First-principles data

crystal; symmetry; theory; remark; result
TaAgF6; #166; rSCAN; doubtful: it includes the strain energy of another functional's geometry; E_f -2.9 eV/atom
AlMo2W; #40; PET-MAD-S 1.6 (machine-learned potential); -; E_f -0.2 eV/atom
Ni3CoNb2Si4; #21; GGA-PBEsol; -; "NbNi2Si2–NbCo2Si2 mixing energy (I4/mmm endmembers as reference) 8.026 meV atom⁻¹; isotropic Poisson ratio (VRH) 0.305; vL (polycrystal) 6.930 km s⁻¹; aggregate shear-wave velocity VS 3.667 km s⁻¹; elastic-constant Debye temperature TD 524.1 K"
Mo4TaNb; #35; HSE06; -; E_f -0.1 eV/atom